r²SCAN gives Hf3NbC2Si2 in P3m1 a cell volume per atom of 15.0 Å^3/atom.
HSE predicts that FrScSe2 in P63/mmc has a cell volume per atom of 30.0 Å^3/atom.